Calculated properties

Calculations on YRhIn2 (space group Cmcm) (-0.8% biaxial strain in the (100) plane) with HSE06 yield an electronic density of states near the Fermi level (within about 0.2 eV) of 0.442 states/eV per atom, a strain energy Es of 0.736 meV/atom and an average in-plane normal stress (+ tensile, − compressive) of -0.554 GPa.

With PET-OMAD-S (machine-learned potential), we obtain for zircon ScVO4 an elastic tensor component C44 of 23.81 GPa, a Hill-averaged Poisson ratio of 0.369, a polycrystalline P-wave velocity of 7.433 km/s, a S-wave velocity of the polycrystalline material of 3.383 km/s and a Debye characteristic temperature from elastic data of 501.4 K.

Calculations on ordered Mg0.25Cd0.75Te (space group Amm2, orthorhombic) with MS-PBEl yield an atomic volume of 35.3 Å3/atom.

With HSE06, we obtain for In2NP (space group P3m1, trigonal) (+1.5% biaxial strain in the (0001) plane) a strain energy Es of 4.495 meV/atom and an average in-plane normal stress (+ tensile, − compressive) of 2.326 GPa.